InBSb2 [P3m1], (11-20) surface, 6.1 Å film
functional: PBEsol
surface energy: 0.11 J/m²

Y3Ir2NiAl3(10-10) surface [P-62m, #189], 12.0 Å film
functional: PBEsol
surface energy: 1.73 J/m²

α-TeO2(100) surface [P4_12_12, #92], 7.3 Å film
functional: HSE06
surface energy: 0.36 J/m²

LaCoC2(010) surface [Amm2, #38], 11.3 Å film
functional: r2SCAN
surface energy: 1.78 J/m²

Y2SiSe(10-10) surface [R-3m, #166], 3.5 Å film
functional: PBEsol
surface energy: 1.41 J/m²

ZrCuGa(110) surface [F-43m, #216], 6.3 Å film
functional: r2SCAN
surface energy: 2.07 J/m²

Mg3Y3Au2Cu(10-10) surface [P-62m, #189], 6.5 Å film
functional: r2SCAN
surface energy: 1.29 J/m²

Pt2PdNi3(11-20) surface [P3m1, #156], 8.0 Å film
functional: HSE06
remark: doubtful: it includes the strain energy of another functional's geometry
surface energy: 1.83 J/m²

ordered MgIn0.75Ga0.25(110) surface [P4/mmm, #123], 6.8 Å film
functional: PBEsol
surface energy: 0.71 J/m²

Nb2Ir2In(101) surface [P4/mbm, #127], 9.6 Å film
functional: PBEsol
surface energy: 2.38 J/m²

Pt4CuSn(100) surface [C2/m, #12], 6.6 Å film
functional: HSE03+SOC
remark: doubtful: it includes the strain energy of another functional's geometry
surface energy: 1.43 J/m²

Rb2AgNbS4 [Fddd], (010) surface, 13.5 Å film
functional: r2SCAN
surface energy: 0.23 J/m²

PbHfO3(11-20) surface [R-3, #148], 8.5 Å film
functional: PET-OMat-S (machine-learned potential)
surface energy: 0.70 J/m²

CsAsF4(100) surface [C2, #5], 11.4 Å film
functional: r2SCAN-L
remark: doubtful: it includes the strain energy of another functional's geometry
surface energy: 0.10 J/m²

Ta2S3(110) surface [P2_1/m, #11], 8.6 Å film
functional: PBEsol
surface energy: 1.73 J/m²

Rh3Cu4(110) surface [I4/mmm, #139], 9.4 Å film
functional: LDA
remark: doubtful: it includes the strain energy of another functional's geometry
surface energy: 2.71 J/m²

Mg2LaPd(110) surface [Cmcm, #63], 11.9 Å film
functional: optB88-vdW
remark: doubtful: it includes the strain energy of another functional's geometry
surface energy: 1.06 J/m²

NbTi2SiC4(11-20) surface [P3m1, #156], 4.9 Å film
functional: r2SCAN+SOC
remark: doubtful: it includes the strain energy of another functional's geometry
surface energy: 2.01 J/m²

CaRh2GeP(100) surface [I4mm, #107], 4.0 Å film
functional: HSE06
remark: doubtful: it includes the strain energy of another functional's geometry
surface energy: 1.38 J/m²

Fe3CoNi6(010) surface [P2_1/m, #11], 4.0 Å film
functional: r2SCAN+rVV10
remark: doubtful: it includes the strain energy of another functional's geometry
surface energy: 2.47 J/m²

Ta2Ir2AlSb(110) surface [I-42d, #122], 4.3 Å film
functional: r2SCAN
surface energy: 2.22 J/m²

Sb6S2Te7(100) surface [C2/m, #12], 8.3 Å film
functional: HSE06
surface energy: 0.10 J/m²

Nb8In(100) surface [I4/mmm, #139], 14.7 Å film
functional: HSE06
remark: doubtful: it includes the strain energy of another functional's geometry
surface energy: 2.66 J/m²

La2Pd6P(0001) surface [R-3m, #166], 17.0 Å film
functional: r2SCAN+SOC
surface energy: 1.04 J/m²